Sr on Hf's site next to Ta on Hf's site in monoclinic HfO2 (space group P21/c) (charge -2, spin 1/2, about C1 symmetry, nucleus: Hf with 7 O at 2.07 to 2.26 Å, 3.41 Å from the atom with the most spin) was studied in HSE (remark: hardly checked against measurements for such a metal; the isotropic part lacks core polarization), where its ¹⁷⁷Hf principal hyperfine coupling constant (smallest in magnitude) equals 7.67 MHz, its ¹⁷⁷Hf A-tensor eigenvalue of intermediate magnitude equals 7.78 MHz and its ¹⁷⁷Hf A-tensor eigenvalue of largest magnitude equals 8.60 MHz.